r²SCAN+rVV10 predicts that a (001) slab of Sn5S6 [C2/m] has a specific surface energy of 0.3 J/m^2. r2SCAN gives a (100) slab of rock-salt zirconium monoarsenide a specific surface energy of 0.7 J/m^2.